First-principles data

Within r2SCAN-D4//ωB97X-D3(BJ), the gas-phase dissociative ionization e⁻ + SbCl2Br → SbClBr⁺ + Cl + 2 e⁻ (remark: not checked against measurements) is found to have a 0 K thermochemical threshold energy of 11.56 eV. dissociative electron ionisation of an isolated ZnBrI molecule into ZnBr⁺, atomic iodine and 2 outgoing electrons was studied in PBE0-D3(BJ)//ωB97X-D3(BJ) (remark: not checked against measurements), where its 0 K thermochemical threshold energy equals 11.93 eV. the Rh(CO)⁻ + SiH₃ channel of dissociative attachment to Rh(SiH₃)(CO) in the gas phase was studied in PBE0-D3(BJ)//ωB97X-D3(BJ) (remark: not checked against measurements), where its 0 K thermochemical threshold energy equals 1.64 eV. Within B2GP-PLYP-D3(BJ)//ωB97X-D3(BJ), the gas-phase ion-pair formation e⁻ + MoSF4 → MoF4⁺ + S⁻ + e⁻ (remark: not checked against measurements) is found to have a 0 K thermochemical threshold energy of 11.57 eV. the gas-phase dissociative ionization e⁻ + NsBu2 → CH3CH2CH(CH3)N + CH3CHCH2CH3⁺ + 2 e⁻ (parent molecule: di-sec-butylaminyl radical) was studied in ωB97M-V//ωB97X-D3(BJ) (remark: not checked against measurements), where its 0 K thermochemical threshold energy equals 10.26 eV. the gas-phase ion-pair formation e⁻ + GaMe2(AsH3) → GaMe2⁻ + AsH3⁺ + e⁻ was studied in B2GP-PLYP-D3(BJ)//ωB97X-D3(BJ) (remark: not checked against measurements), where its 0 K thermochemical threshold energy equals 8.96 eV. Within ωB97M-V//ωB97X-D3(BJ), the gas-phase dissociative ionization e⁻ + nBu → CH3CH2CH2CH + H⁺ + 2 e⁻ (parent molecule: butyl radical) (remark: not checked against measurements; a ground state's spin is unsure) is found to have a 0 K thermochemical threshold energy of 18.04 eV. the H⁻ + SnH₂(SiH₃)⁺ ion-pair channel of gas-phase SnH₃(SiH₃) under electron impact was studied in CCSD(T)//ωB97X-D3(BJ) (remark: not checked against measurements), where its 0 K thermochemical threshold energy equals 9.62 eV. the gas-phase ion-pair formation e⁻ + 4-CF3C6H4NH2 → C7H6F2N⁺ (SMILES Nc1ccc([C](F)F)cc1) + F⁻ + e⁻ (parent molecule: 4-(trifluoromethyl)aniline) was studied in ωB97M-V//ωB97X-D3(BJ) (remark: not checked against measurements), where its 0 K thermochemical threshold energy equals 7.76 eV. Within ωB97M-V//ωB97X-D3(BJ), the gas-phase ion-pair formation e⁻ + ZnH(OEt) → Zn(OEt)⁺ + H⁻ + e⁻ (remark: not checked against measurements) is found to have a 0 K thermochemical threshold energy of 10.88 eV. the Cl⁻ + SnCl₂Br⁺ ion-pair channel of gas-phase SnCl₃Br under electron impact was studied in ωB97M-V//ωB97X-D3(BJ) (remark: not checked against measurements), where its 0 K thermochemical threshold energy equals 8.47 eV. Within CCSD(T)//ωB97X-D3(BJ), the gas-phase dissociative electron attachment e⁻ + IMe → C4H5N2⁻ (SMILES C[N+]1=[C-][N]C=C1) + CH3 (parent molecule: 1,3-dimethylimidazol-2-ylidene) (remark: not checked against measurements) is found to have a 0 K thermochemical threshold energy of 1.44 eV. Within CCSD(T)//ωB97X-D3(BJ), the gas-phase dissociative electron attachment e⁻ + YH(vinyl)2 → YH(vinyl)⁻ + C2H3 (remark: not checked against measurements) is found to have a 0 K thermochemical threshold energy of 2.62 eV. the gas-phase ion-pair formation e⁻ + InMe2(NHtBu) → InMe(NHtBu)⁺ + CH3⁻ + e⁻ was studied in r2SCAN-D4//ωB97X-D3(BJ) (remark: not checked against measurements), where its 0 K thermochemical threshold energy equals 8.47 eV. the gas-phase reaction e + RuI(CO) → Ru(CO) + I⁺ + 2e was studied in B2GP-PLYP-D3(BJ)//ωB97X-D3(BJ) (remark: not checked against measurements; includes a large, rough spin-orbit shift; a ground state's spin is unsure), where its 0 K thermochemical threshold energy equals 12.66 eV. Within CCSD(T)//ωB97X-D3(BJ), the gas-phase dissociative electron attachment e⁻ + CH2CHO → CH2=C=O⁻ + H (parent molecule: vinoxy radical) (remark: not checked against measurements) is found to have a 0 K thermochemical threshold energy of 1.84 eV. Within r2SCAN-D4//ωB97X-D3(BJ), the gas-phase dissociative electron attachment e⁻ + ZnH(OtBu) → Zn(OtBu)⁻ + H (remark: not checked against measurements) is found to have a 0 K thermochemical threshold energy of 1.76 eV. the gas-phase dissociative ionization e⁻ + Ru(chd)(CO) → Ru(CO) + chd⁺ + 2 e⁻ (chd: 1,3-cyclohexadiene) was studied in PBE0-D3(BJ)//ωB97X-D3(BJ) (remark: not checked against measurements), where its 0 K thermochemical threshold energy equals 10.40 eV. the ion-pair process e⁻ + BH₂(OH₂) → [BH₂]⁻ + [H₂O]⁺ + e⁻ (gas phase) was studied in CCSD(T)//ωB97X-D3(BJ) (remark: not checked against measurements; a ground state's spin is unsure; the neutral has a lower form), where its 0 K thermochemical threshold energy equals 12.82 eV. Within CCSD(T)//ωB97X-D3(BJ), the gas-phase dissociative ionization e⁻ + GaMe(SH) → GaMe + SH⁺ + 2 e⁻ (remark: not checked against measurements) is found to have a 0 K thermochemical threshold energy of 12.33 eV. Within r2SCAN-D4//ωB97X-D3(BJ), dissociative electron ionisation of isolated SiF₃(OH) (products: SiF₃, OH⁺, 2 e⁻) (remark: not checked against measurements) is found to have a 0 K thermochemical threshold energy of 18.69 eV. Within ωB97M-V//ωB97X-D3(BJ), the gas-phase dissociative electron attachment e⁻ + Zr(OEt) → Zr + OEt⁻ (remark: not checked against measurements; an atom's spin-orbit lowering may be too small) is found to have a 0 K thermochemical threshold energy of 3.17 eV. Within r2SCAN-D4//ωB97X-D3(BJ), the gas-phase ion-pair formation e⁻ + Ir(CO)(CNMe) → Ir(CNMe)⁻ + CO⁺ + e⁻ (CNMe: methyl isocyanide) (remark: not checked against measurements; includes a large, rough spin-orbit shift) is found to have a 0 K thermochemical threshold energy of 15.40 eV. Within B2GP-PLYP-D3(BJ)//ωB97X-D3(BJ), the gas-phase ion-pair formation e⁻ + InF3(NHMe2) → InF2(NHMe2)⁺ + F⁻ + e⁻ (remark: not checked against measurements) is found to have a 0 K thermochemical threshold energy of 8.68 eV.